Calculated properties

Task: estimate the GGA-PBE result for a (110) slab of Li2AgSn (Fm-3m, no. 225) (8.9 Å film) (remark: doubtful).
Answer: D(E) averaged from about 0.2 eV below to about 0.2 eV above E_F 0.344 states/eV per atom